DFT results

Crystal  Symmetry  Method  K_0 [GPa]
WVC2  P-3m1  r2SCAN meta-GGA  337